Relaxed structures from a DFT study of cyclo[C(CH2CH3)(O)CHCCCH] adsorbed on Ir(100)

They can include metastable forms and reference structures, such as a clean host or a free molecule. Learned potentials proposed many of the starting structures, and made any amorphous part.

A slab (C7H7Ir80O), relaxed in rev-vdW-DF2 with the first 48 atoms held:
95
Lattice="10.9144 0 0 0 10.9144 0 0 0 27.5" pbc="T T F"
Ir 0 0 6
Ir 2.729 0 6
Ir 5.457 0 6
Ir 8.186 0 6
Ir 0 2.729 6
Ir 2.729 2.729 6
Ir 5.457 2.729 6
Ir 8.186 2.729 6
Ir 0 5.457 6
Ir 2.729 5.457 6
Ir 5.457 5.457 6
Ir 8.186 5.457 6
Ir 0 8.186 6
Ir 2.729 8.186 6
Ir 5.457 8.186 6
Ir 8.186 8.186 6
Ir 1.364 1.364 7.929
Ir 4.093 1.364 7.929
Ir 6.822 1.364 7.929
Ir 9.55 1.364 7.929
Ir 1.364 4.093 7.929
Ir 4.093 4.093 7.929
Ir 6.822 4.093 7.929
Ir 9.55 4.093 7.929
Ir 1.364 6.822 7.929
Ir 4.093 6.822 7.929
Ir 6.822 6.822 7.929
Ir 9.55 6.822 7.929
Ir 1.364 9.55 7.929
Ir 4.093 9.55 7.929
Ir 6.822 9.55 7.929
Ir 9.55 9.55 7.929
Ir 0 0 9.859
Ir 2.729 0 9.859
Ir 5.457 0 9.859
Ir 8.186 0 9.859
Ir 0 2.729 9.859
Ir 2.729 2.729 9.859
Ir 5.457 2.729 9.859
Ir 8.186 2.729 9.859
Ir 0 5.457 9.859
Ir 2.729 5.457 9.859
Ir 5.457 5.457 9.859
Ir 8.186 5.457 9.859
Ir 0 8.186 9.859
Ir 2.729 8.186 9.859
Ir 5.457 8.186 9.859
Ir 8.186 8.186 9.859
Ir 1.364 1.349 11.823
Ir 4.11 1.345 11.802
Ir 9.533 1.345 11.802
Ir 6.822 1.355 11.804
Ir 1.364 4.106 11.801
Ir 4.093 4.112 11.799
Ir 6.822 4.105 11.793
Ir 9.55 4.112 11.799
Ir 6.822 6.828 11.812
Ir 4.092 9.546 11.818
Ir 6.822 9.544 11.809
Ir 9.551 9.546 11.818
Ir 1.364 9.567 11.844
Ir 1.364 6.828 11.856
Ir 4.063 6.811 11.861
Ir 9.58 6.811 11.861
Ir 5.481 2.732 13.61
Ir 8.162 2.732 13.61
Ir 2.793 2.77 13.616
Ir 10.85 2.771 13.616
Ir 5.476 5.454 13.641
Ir 8.167 5.454 13.641
Ir 5.463 8.19 13.644
Ir 8.18 8.19 13.644
Ir 5.47 10.909 13.639
Ir 8.173 10.909 13.639
Ir 2.763 5.429 13.733
Ir 10.88 5.429 13.733
Ir 2.732 8.218 13.661
Ir 10.912 8.218 13.661
Ir 2.76 10.911 13.774
Ir 10.883 10.911 13.774
C 0.633 1.397 15.138
C 2.096 1.397 15.138
O 1.364 4.887 15.323
C 0.16 2.666 15.697
C 2.569 2.666 15.697
C 1.364 3.565 16.078
H 3.51 2.786 16.24
H 10.133 2.786 16.239
C 1.364 3.986 17.545
H 0.477 4.619 17.713
H 2.248 4.624 17.713
H 0.484 2.158 18.361
H 2.258 2.168 18.37
C 1.367 2.797 18.507
H 1.36 3.15 19.547

A slab (C7H7Ir80O), relaxed in rev-vdW-DF2 with the first 48 atoms held:
95
Lattice="10.9144 0 0 0 10.9144 0 0 0 27.5" pbc="T T F"
Ir 0 0 6
Ir 2.729 0 6
Ir 5.457 0 6
Ir 8.186 0 6
Ir 0 2.729 6
Ir 2.729 2.729 6
Ir 5.457 2.729 6
Ir 8.186 2.729 6
Ir 0 5.457 6
Ir 2.729 5.457 6
Ir 5.457 5.457 6
Ir 8.186 5.457 6
Ir 0 8.186 6
Ir 2.729 8.186 6
Ir 5.457 8.186 6
Ir 8.186 8.186 6
Ir 1.364 1.364 7.929
Ir 4.093 1.364 7.929
Ir 6.822 1.364 7.929
Ir 9.55 1.364 7.929
Ir 1.364 4.093 7.929
Ir 4.093 4.093 7.929
Ir 6.822 4.093 7.929
Ir 9.55 4.093 7.929
Ir 1.364 6.822 7.929
Ir 4.093 6.822 7.929
Ir 6.822 6.822 7.929
Ir 9.55 6.822 7.929
Ir 1.364 9.55 7.929
Ir 4.093 9.55 7.929
Ir 6.822 9.55 7.929
Ir 9.55 9.55 7.929
Ir 0 0 9.859
Ir 2.729 0 9.859
Ir 5.457 0 9.859
Ir 8.186 0 9.859
Ir 0 2.729 9.859
Ir 2.729 2.729 9.859
Ir 5.457 2.729 9.859
Ir 8.186 2.729 9.859
Ir 0 5.457 9.859
Ir 2.729 5.457 9.859
Ir 5.457 5.457 9.859
Ir 8.186 5.457 9.859
Ir 0 8.186 9.859
Ir 2.729 8.186 9.859
Ir 5.457 8.186 9.859
Ir 8.186 8.186 9.859
Ir 1.364 1.383 11.799
Ir 4.093 1.376 11.801
Ir 6.822 1.383 11.799
Ir 9.55 1.376 11.793
Ir 9.55 4.099 11.812
Ir 1.365 6.817 11.818
Ir 4.093 6.838 11.844
Ir 6.821 6.817 11.818
Ir 9.55 6.816 11.809
Ir 1.347 9.531 11.802
Ir 4.093 9.535 11.823
Ir 6.839 9.531 11.802
Ir 9.55 9.541 11.804
Ir 1.394 4.082 11.86
Ir 4.093 4.099 11.856
Ir 6.792 4.082 11.86
Ir 2.663 0.041 13.619
Ir 5.523 0.041 13.616
Ir 8.21 0.004 13.61
Ir 10.89 0.004 13.61
Ir 8.205 2.726 13.641
Ir 10.895 2.726 13.641
Ir 8.192 5.461 13.644
Ir 10.908 5.461 13.644
Ir 8.199 8.18 13.639
Ir 10.901 8.18 13.639
Ir 2.692 2.7 13.732
Ir 5.492 2.7 13.731
Ir 2.726 5.488 13.661
Ir 5.46 5.488 13.661
Ir 2.697 8.183 13.774
Ir 5.488 8.182 13.773
C 3.363 9.585 15.139
C 4.823 9.583 15.137
O 4.095 2.157 15.316
C 5.302 10.85 15.696
C 2.894 10.854 15.7
C 4.1 0.839 16.077
H 6.245 0.042 16.235
H 1.957 0.06 16.25
H 5.265 3.074 17.395
C 4.082 1.253 17.547
H 3.129 1.776 17.732
H 6.222 1.638 17.825
C 5.253 2.139 17.97
H 4.06 0.325 18.146
H 5.17 2.393 19.036
